Computed values

We ran r2SCANh on Li2BaAsP (Fmm2, orthorhombic) and found that its energy of mixing from Li2BaAs2 and Li2BaP2 in the I4/mmm structure is 8.622 meV/atom.